Calculated properties

harmonic transition-state theory on RPBE//rev-vdW-DF2 gives the reaction (CH3)2NNH2* → CH3N(CH2)NH2* + H* on Ru(0001) precovered with 0.6 cymene per nm² (1.59 nm² cell, cymene: p-cymene) (remark: any barrier to entering the layer is left out; may be too fast, as any rise to the separated fragments isn't counted) a log10 of the reactive uptake coefficient at 300 °C, excluding site blocking by the layer of -9.4. harmonic transition-state theory on RPBE//rev-vdW-DF2 predicts that the reaction Mo(N(CH3)2)4* → Mo(CH3NCH2)(N(CH3)2)3* + H* on Mo(321) precovered with 5.4 CH3 per nm² (1.67 nm² cell) (remark: the layer rearranges into a higher form than its reference, and a lower one may exist; the search may have missed a lower arrangement of the layer; may be too fast, as any rise to the separated fragments isn't counted) has a log10 of the reactive uptake coefficient at 300 °C, excluding site blocking by the layer of -35.0. harmonic transition-state theory on optB88-vdW//rev-vdW-DF2 predicts that the reaction AlH3(N(CH3)3)* → AlH3* + N(CH3)3* on Ir(111) precovered with 2.5 Me-amd per nm² (1.61 nm² cell, Me-amd: N,N'-dimethylacetamidinate) (remark: the same calculation in rev-vdW-DF2 missed its lab check on clean surfaces' barriers; the barrier may be too high, as the path starts above the reactants' lowest state; may be too fast, as any rise to the separated fragments isn't counted) has a log10 of the reactive uptake coefficient at 300 °C, excluding site blocking by the layer of 0.0. harmonic transition-state theory on RPBE//rev-vdW-DF2 gives HI(ads) → H(ads) + I(ads) on Rh(111) at 7.0 nm⁻² Cl precoverage (1.01 nm² cell) (remark: any barrier to entering the layer is left out) a log10 of the reactive uptake coefficient at 300 °C, excluding site blocking by the layer of -8.8.